Computed values

## monoclinic Mo3Al8 [C2/m, #12], point defect N_i, β = 101°
DFT-PBEsol results
remark: not checked against measurements
E_f − E_f,min for N sites, Al-rich limit bounded by zero native defect formation energy: 0.04 eV